Computed values

| Formula | Symmetry | Case | Theory | Remark | Result |
|---|---|---|---|---|---|
| hexagonal GaN | - | As–Zn complex (As(N)–Zn(Ga)), charge +1 | DFT-r2SCAN | the ground state's spin is unsure | Bader charge of N (mean over 3 atoms 2.4 Å from the defect's centre) -1.53 e; Bader charge of Ga (mean over 3 atoms 2.9 Å from the defect's centre) 1.43 e; Bader charge of N (one atom 3.2 Å from the defect's centre) -1.60 e; Bader charge of Ga (mean over 3 atoms 3.3 Å from the defect's centre) 1.63 e; Bader charge of Ga (mean over 2 atoms 3.6 Å from the defect's centre) 1.61 e; Bader charge of Ga (mean over 2 atoms 3.8 Å from the defect's centre) 1.60 e |
| 2H-AlN | - | Ge–Si complex (Ge(Al)–Si(Al)), charge -2, atom: N with 1 Si at 1.65 Å and 2 Al at 1.82 to 1.83 Å, 1.7 Å from the defect | DFT-r2SCAN | - | Bader charge of N (ground state) -2.34 e; change in the Bader charge of N (from the perfect crystal) 0.07 e |
| Si(100)-(2×1), with one NH2 and one H on each dimer, and every NH2 on the same side of the row | - | surface N atom (bonded to 2 H and Si, and to Al of the adsorbate; donating an H bond to N; 0.1 Å below the adsorbate-free surface's top heavy atom) beside intact adsorbed AlEt3, coverage 0.85 per nm² | r2SCAN on r2SCAN+rVV10 geometries | - | Bader charge of N (ground state) -1.70 e; Bader charge of N (with the core hole, counting its charge) -1.54 e |
| an extra N atom in amorphous Ru70Ta30 | - | in one cell, at the most stable site, with nearby atoms Ta 2.00, Ta 2.03, Ta 2.05, Ru 2.21, Ru 2.29 Å away | DFT-r2SCAN | a most stable site has a host atom moved to another place, and a lower one may have been missed; a learned potential made the glass | Bader charge of N -1.44 e; rough partial volume of N 6.1 Å³; largest displacement of a host atom (one of Ru) 3.19 Å |
| pristine Cu(100) | - | N atom (in NH2; bonded to 2 H, and to 2 Cu of the surface; one of 2 alike) of the adsorbed product of the step N2H4 → NH2* + NH2* (N2H4 dissociates at its N-N bond), coverage 0.99 per nm² | r2SCAN on r2SCAN+rVV10 geometries | the product may have lower forms | Bader charge of N (ground state) -1.24 e; Bader charge of N (with the core hole, counting its charge) -1.22 e; adsorbate's gain of Bader electrons with the core hole (which overstates the charge transfer) 0.55 |
| zinc-blende InP | F-43m | N on P's site next to Si on In's site, charge +1, atom: N with 1 Si at 1.79 Å and 3 In at 2.39 Å, part of the defect | DFT-r2SCAN | - | Bader charge of N (ground state) -1.65 e |
| bare monoclinic ZrO2(-111) | - | N atom (bonded to N and O) of intact adsorbed N2O, coverage 0.75 per nm² | r2SCAN on r2SCAN+rVV10 geometries | - | Bader charge of N (ground state) -0.06 e |
| bare GaAs(110) surface | - | N atom (bonded to 2 C and Hf; one of 2 alike) of intact adsorbed HfCp(NMe2)3, coverage 0.74 per nm² | r2SCAN on r2SCAN+rVV10 geometries | - | Bader charge of N (ground state) -1.28 e; Bader charge of N (with the core hole, counting its charge) -1.20 e; adsorbate's gain of Bader electrons with the core hole (which overstates the charge transfer) 0.18; range of the initial-state N 1s shifts over the like atoms (highest less lowest) 0.17 eV |
| TiN(111) slab capped by a complete layer of NH in place of the next N plane | - | N atom (in C7H13N2Ti; bonded to 2 C and Ti; accepting an H bond from N) of the adsorbed product of the step N-Ti(C5H5)(NMe2)2* + NH3 → N-Ti(C5H5)(NH2)(NMe2)* + HNMe2 (earlier: TiCp(NMe2)3 binds at N-H and loses NMe2 as HNMe2), coverage 1.08 per nm² | r2SCAN on r2SCAN+rVV10 geometries | an idealized termination; the product may have lower forms | Bader charge of N (ground state) -1.23 e |
| uncovered (100) face of Si0.5Ge0.5, reconstructed into asymmetric dimers with primitive (2×2) periodicity | - | N atom (in C2H6N; bonded to 2 C, and to Si of the surface) of reacted HfCp(NMe2)3 (split into C9H17HfN2 (on Ge) and C2H6N (on Si)), coverage 0.82 per nm² | r2SCAN on r2SCAN+rVV10 geometries | one random arrangement of the alloy; other products may be lower | Bader charge of N (ground state) -1.57 e; Bader charge of N (with the core hole, counting its charge) -1.35 e; adsorbate's gain of Bader electrons with the core hole (which overstates the charge transfer) 0.19 |
| clean β-Si3N4(0001) surface | - | surface N atom (bonded to 2 Si, and to 2 B of the adsorbate; 0.1 Å below the adsorbate-free surface's top heavy atom) beside reacted B2H6 (split into B2H5 (on N and Si) and H (on Si)), coverage 0.67 per nm² | r2SCAN on r2SCAN+rVV10 geometries | the surface is metastable, as it has a lower form; other products may be lower | Bader charge of N (ground state) -2.30 e; Bader charge of N (with the core hole, counting its charge) -1.75 e |
| a-Si2N2O with 1.7 NH2/nm², 3.4 OH/nm² and 3.4 NH/nm² | - | surface N atom (bonded to 2 Si, and to O of the adsorbate; 3.4 Å below the adsorbate-free surface's top heavy atom) beside reacted O2 (split into O (on N) and O (on Si)), coverage 0.85 per nm² | r2SCAN on r2SCAN+rVV10 geometries | one small patch, and a learned potential made the glass; the surface is metastable, as it has a lower form; other products may be lower | Bader charge of N (ground state) -1.08 e |
| bare (111) surface of cubic bixbyite In2O3 | - | N atom (bonded to 2 C and Hf; one of 2 alike) of intact adsorbed Hf(NEtMe)4, coverage 0.56 per nm² | r2SCAN on r2SCAN+rVV10 geometries | - | Bader charge of N (ground state) -1.27 e; Bader charge of N (with the core hole, counting its charge) -1.19 e; adsorbate's gain of Bader electrons with the core hole (which overstates the charge transfer) 0.19; range of the initial-state N 1s shifts over the like atoms (highest less lowest) 0.17 eV |
| clean, distorted cubic TaN(100) surface | - | N atom (bonded to N, and to Ta of the surface) of intact adsorbed N2, coverage 0.65 per nm² | r2SCAN on r2SCAN+rVV10 geometries | the thin slab distorts; the surface is metastable, as it has a lower form | Bader charge of N (ground state) -0.29 e; Bader charge of N (with the core hole, counting its charge) -0.77 e; adsorbate's gain of Bader electrons with the core hole (which overstates the charge transfer) 1.07 |
| bare Ni(111) | - | N atom (in C2H6N; bonded to 2 C, and to 2 Ni of the surface) of the adsorbed product of the step Ti(NMe2)4 → Ti(NMe2)3* + NMe2*, coverage 1.20 per nm² | r2SCAN on r2SCAN+rVV10 geometries | the product may have lower forms | Bader charge of N (ground state) -1.11 e; Bader charge of N (with the core hole, counting its charge) -1.15 e; adsorbate's gain of Bader electrons with the core hole (which overstates the charge transfer) 0.70 |
| monoclinic ZrO2(010) sandwiched between TiN(001) electrodes with an excess of 5.5 O atoms/nm² | - | N atom (bonded to 5 Ti at 2.05 to 2.12 Å; 2.2 Å from the defect's centre; 4.3 Å into the electrode from the electrode's other outer plane) at a Ti vacancy (4.3 Å into the electrode from the electrode's outer plane) in a stack | DFT-r2SCAN | one small model of the interface | Bader charge of N (ground state) -1.71 e |